First-principles data

## Ir(C2H4)2Cp adsorbed on Ir(211) precovered with 7.7 O per nm², cell cross-section 1.82 nm^2
rev-vdW-DF2 results
d(C_ads–Ir_surf), shortest: 2.22 Å
longest intra-adsorbate Ir-C bond length: 2.25 Å
longest carbon-carbon bond length in the adsorbate: 1.49 Å